Ca2NH (P-3m1), -2% uniaxial strain along [0001] by PBEsol -> lowest optical phonon at the zone centre (negative if imaginary) 185.2 cm⁻¹, mean electronic relative permittivity 5.712
Cd2Bi (P6/mmm, #191) by PBE (remark: doubtful) -> density of states within about 0.2 eV of the Fermi level 0.520 states/eV per atom